Simulation summary

r2SCAN on r2SCAN+rVV10 geometries gives an unsupported 6-cation-layer (001) slab cleaved from ferroelectric o-HfO2 (Pca21) (polar axis [001], (1×2) surface cell of 52 Å² with 1 × (OH⁻ adsorbed on the P+ surface, H⁺ on the P− surface)) (remark: not checked against measurements) an energy of the crystal that it was cut from relative to the bulk monoclinic (P21/c) phase of 61.7 meV per cation.
HSE06 on r2SCAN+rVV10 geometries predicts that an unsupported 8-cation-layer (001) slab cleaved from ferroelectric o-Hf0.5Zr0.5O2 (Pca21) (clean slab, polar axis along c, alternating Hf/Zr layers, in-plane lattice constants optimized, areas and face polarity labels taken from the as-cut slab) (remark: not checked against measurements) has an energy of the crystal that it was cut from relative to the bulk monoclinic (P21/c) phase of 67.1 meV per cation.
PBEsol on r2SCAN+rVV10 geometries predicts that an unsupported 5-cation-layer (011) slab cleaved from ferroelectric o-ZrO2 (Pca21) (polar along c, both faces bare) (remark: not checked against measurements) has an energy of the crystal that it was cut from relative to the bulk monoclinic (P21/c) phase of 52.3 meV per cation.